Simulation summary

At the r2SCAN+rVV10 level, Ge₃Se₄ (space group I4̄2m) shows an enthalpy of formation of -0.08 eV per atom.
According to DFT (PBEsol), Ti₃IrN (space group Cmcm) has an elastic shear modulus of 109 GPa and a Young's modulus (Y) of 280 GPa.